Calculated properties

1. rhombohedral InBiSe3 (R3m, no. 160), nanosheet, 1 layer: PBE+D3(BJ) (remark: doubtful) ionisation energy 5.7 eV
2. monoclinic SnGe2O6 (C2, no. 5), Bi_Sn center, 1 in 4: PBEsol total magnetic moment per cell 1 μ_B, largest on-site spin moment 0.172 μ_B
3. MoSi2-type CuHf2, (001) facet, 11.2 Å film: r2SCAN WF 3.8 eV
4. monoclinic FeAgRb4F8 (C2/m, no. 12), neutral Ag_Rb center (site 2 of 2), 28-atom cell: r2SCANh (remark: not the ground state) calculated largest spacing between adjacent energy levels near the Fermi level 0.819 eV, calculated ε(lowest unoccupied) − ε(highest occupied) 0.819 eV, total magnetic moment per cell 10 μ_B, largest on-site spin moment 4.036 μ_B